Compound, Space group, System, Theory, Remark, Result
monoclinic Y4CoPd intermetallic, C2/c, "(001) facet, 7.6 Å thick film", HSE06, -, electronic DOS in a window of about ±0.2 eV centered on the Fermi energy 0.694 states/eV per atom
MnAuZn2, I-4m2, "(100) surface, 6.0 Å film", vdW-DF2, -, electronic DOS in a window of about ±0.2 eV centered on the Fermi energy 0.612 states/eV per atom; maximum local spin moment 4.056 μ_B
monoclinic Cd3 Mg1 S1 Se3, Cm, "(010) facet, 8.5 Å thick film", HSEsol, -, EA 3.88 eV
Pd2Si, Fm-3m, "As substituting for Si, 1 in 8", MS-B86bl, -, energy of substitution 0.94 eV
Sc4CuC2Sb, P-6m2, "In substituting for Sb, 1 in 4", PET-OMAD-S (machine-learned potential), -, energy of substitution 0.44 eV
tetragonal BaAg2CuF8 (barium silver copper fluoride), I-4, -, PBEsol, -, electronic DOS in a window of about ±0.4 eV centered on the Fermi energy 0.282 states/eV per atom; DOS spin polarization near EF 27.58 %; maximum local spin moment 0.557 μ_B
Ta3WS7Se, Cm, "neutral Ta vacancy (site 3 of 3), 36-atom cell", r²SCAN+rVV10, -, average nearest-neighbor outward relaxation at the defect site 0.010 Å; maximum atomic displacement in the host lattice 0.071 Å
Lu2Te3, R-3, "Sc substituting for Lu (site 2 of 3), 1 in 12", N12, doubtful: it includes the strain energy of another functional's geometry, energy of substitution 0.28 eV
trigonal BaCo2F6 (barium cobalt fluoride), P-31m, -, r2SCAN, -, maximum local spin moment 2.700 μ_B
orthorhombic NbPdAu7 intermetallic, Imm2, -, PET-OMAD-S (machine-learned potential), -, arithmetic mean of the Voigt and Reuss shear moduli 27.29 GPa; VRH-averaged elastic modulus E 77.74 GPa; max. Γ phonon freq. (computed cell) 174.3 cm^-1; mixing energy relative to NbPd8 and NbAu8 in the I4/mmm structure -17.31 meV atom⁻¹; polycrystalline Poisson's ratio ν (Hill average) 0.424; longitudinal sound velocity vl (polycrystalline) 3.448 km/s
cubic tin ditelluride (SnTe2), Pa-3, "(110) facet, 5.3 Å thick film", LDA, -, EA 3.95 eV
monoclinic ZrCu7Al5 intermetallic, C2, "neutral vacant copper site (VCu) (site 1 of 3), 26-atom host supercell", HSE06, -, electronic DOS in a window of about ±0.4 eV centered on the Fermi energy 0.258 states/eV per atom
rhombohedral Hg1 S3 Te2 Zn4, R3m, -, PBEsol+D3(BJ), -, min. optical phonon freq. at Γ (imag. as negative) 23.85 cm^-1
monoclinic CrMnRu2 intermetallic, C2/m, -, PBEsol+DMFT, -, largest lasting magnetic moment of any d shell in the paramagnetic regime 3.107 μ_B; maximum instantaneous local moment of a d shell 3.391 μ_B
tetragonal Ge1 Pb4 Te5, I4, -, LDA, -, me* 0.28 m0
monoclinic N8 Si1 Sn1 Y4 Zn2, Cm, -, r2SCAN, doubtful: it includes the strain energy of another functional's geometry, mixing energy relative to Y2ZnSnN4 and Y2ZnSiN4 in the Pm structure -7.478 meV atom⁻¹